Computed values

compound  symmetry  theory  result
La$_3$RuIn  P6$_3$/mmc  derived from r2SCAN and from the RPA on formation and cohesion (on r2SCAN's orbitals)  unsigned error in the DFT E$_{form}$ relative to RPA 0.212 eV atom⁻¹
Cu2MgGeTe4  I-42m  a photovoltaic cell's simulation (drift-diffusion, with HSE06's gap and AMSET on r2SCAN's bands)  η$_{cell}$ under solar irradiation 3.49 %; FF under sunlight 48 %; I$_{sc}$ per watt of incident sunlight 453 mA/W; open-circuit voltage under solar illumination 0.16 V
TiVTc$_2$  Fm$\bar{3}$m  r2SCAN  atomic volume 14.1 Å3/atom
CrF5  Pbcm  r2SCAN+U+rVV10  total magnetic moment per atom 0.00 μB per atom